First-principles data

α-cesium tin triiodide [No. 221], uniaxial [001] strain of +0.8% / PW91 / energy relative to the unstrained cell: 0.332 meV/atom / uniaxial stress, positive in tension: 0.271 GPa
B2 ruthenium monoaluminide, biaxial ε∥ = +2%, (001) plane / PBEsol / lowest optical phonon at the zone centre (negative if imaginary): 303.9 cm⁻¹
tetragonal zinc tetraphosphide (ZnP4) [No. 92], uniaxial [100] strain of +2.4% / PBEsol / lattice constant c: 14.33 Å / density: 3.505 g/cm³ / mean distance to the nearest neighbour: 2.249 Å / shortest distance from Zn to its first shell of neighbours: 2.502 Å / longest distance from Zn to its first shell of neighbours: 2.781 Å / mean transverse strain: -0.643 % [measured: unstrained ZnP4 (P41212): a = 5.015, c = 14.54 Å]
orthorhombic TiZrSr2O6 [No. 38], Amm2 symmetry before relaxation / PBE / bulk modulus: 123 GPa
Mn2Te3 [R-3c], -1.6% biaxial strain in the (0001) plane / MACE-MPA-0 (machine-learned potential) / energy relative to the unstrained cell: 2.305 meV/atom / mean in-plane stress, positive in tension: -0.913 GPa
InSnO3Br [Pmmm] / MACE-MPA-0 (machine-learned potential) / volume: 17 Å³/atom
trigonal TiZrS2Se2 [No. 156], (0001)-plane biaxial strain: -4.5%, cell clamped out of plane / MACE-MPA-0+D3(BJ) (machine-learned potential) / lowest optical phonon at the zone centre (negative if imaginary): 34.05 cm⁻¹
tetragonal TiSi3C4 [No. 115] / LDA (remark: doubtful: it includes the strain energy of another functional's geometry) / formation energy: -0.1 eV/atom
orthorhombic MoSn3Se8 [No. 25] / rev-vdW-DF2 (remark: doubtful) / density of states within about 0.4 eV of the Fermi level: 0.404 states/eV per atom
trigonal ordered AlAs0.5Sb0.5 [No. 156] / PBE+D3 / hole mass (harmonic mean over directions): 0.219 m_e / shear modulus (Hill average): 33.77 GPa / Young's modulus (Hill average): 85.07 GPa / elastic constant C11: 107.2 GPa / elastic constant C12: 38.46 GPa
Hf3SnO8 [P-43m] / MACE-MPA-0+D3(BJ) (machine-learned potential) / formation energy: -3.3 eV/atom
hexagonal In2CdGeO6 [No. 187] / LDA (remark: doubtful: it includes the strain energy of another functional's geometry) / formation energy: -1.6 eV/atom
TiNbSi4 [F222] / PBE / volume: 14 Å³/atom
KTiPI [R3m] / r2SCAN (remark: doubtful: it includes the strain energy of another functional's geometry) / formation energy: -0.9 eV/atom
corundum V2O3 [R-3c], on the lattice of Cr2O3 / PBEsol / density of states within about 0.2 eV of the Fermi level: 0.849 states/eV per atom / largest spin moment on one atom: 1.088 μB [measured: unstrained V2O3 (R-3c): ordered moment 1.2 μB (for V)]
rhombohedral V2ZrHf2O10 [No. 160] / PET-OMat-S (machine-learned potential) / elastic constant C44: 169.7 GPa / Poisson's ratio (Hill average): 0.301 / longitudinal speed of sound in a polycrystal: 7.167 km/s / transverse speed of sound in a polycrystal: 3.822 km/s / elastic Debye temperature: 583.9 K
TaNb3As2P2 [Pmm2], -1.2% biaxial strain in the (001) plane / r2SCAN / longest distance from P to its first shell of neighbours: 2.550 Å / strain normal to the (001) plane: 1.135 %
tetragonal ordered Nb0.5Ta0.5 [No. 123] / PBE / lowest optical phonon at the zone centre (negative if imaginary): 115.0 cm⁻¹
epsilon-tantalum mononitride [No. 189], biaxial ε∥ = +1.5%, (10-10) plane / PBEsol / density of states within about 0.2 eV of the Fermi level: 0.102 states/eV per atom / energy relative to the unstrained cell: 10.31 meV/atom / mean in-plane stress, positive in tension: 9.564 GPa
orthorhombic ZnMgSeTe [No. 25], biaxial ε∥ = +0.5%, (001) plane / PBEsol / lowest optical phonon at the zone centre (negative if imaginary): 54.89 cm⁻¹
cubic TiPbLiH6 [No. 216] / PET-OMat-S (machine-learned potential) / volume: 12 Å³/atom
TaHfSe4, two-dimensional (2D) nanosheet, biaxially strained in plane by -2% / WC / density of states within about 0.2 eV of the Fermi level: 0.345 states/eV per atom
CsKCl2 [Cmcm] / LDA (remark: doubtful: it includes the strain energy of another functional's geometry) / formation energy: -2.1 eV/atom
rhombohedral Mg2SiGeO6 [No. 146], biaxial ε∥ = +1%, (0001) plane / PBE0@PBE / calculated smallest direct gap: 7.395 eV